Computed values

crystal	case	functional	remark	segregation energy from the film's middle (negative if favorable) [eV per Hf]
a free-standing (101) film of 6 cation layers cut from tetragonal (P42/nmc) ZrO2	indexed on a 3.6 × 3.6 × 5.2 Å cell, bare, doped with 1 Hf for Zr per 45 Å² cell, dopants in the outermost cation layer	LDA on r2SCAN+rVV10 geometries	the same calculation in r2SCAN+rVV10 missed its lab check	0.072